{"formula": "InScN2", "sg": "P-3m1", "case": "P-3m1 order with 25% unlike pairs", "xc": "HSE06 hybrid DFT", "energy per atom referenced to the P-3m1-ordered phase with 50% unlike pairs [meV per atom]": -7.249}
{"formula": "Cu2SnIn", "sg": "P-3m1", "case": "ordered P-3m1 structure with 25% unlike-atom pairs", "xc": "HSE06 hybrid DFT", "remark": "doubtful: it includes the strain energy of another functional's geometry", "energy per atom referenced to the P-3m1-ordered phase with 50% unlike pairs [meV per atom]": 6.389}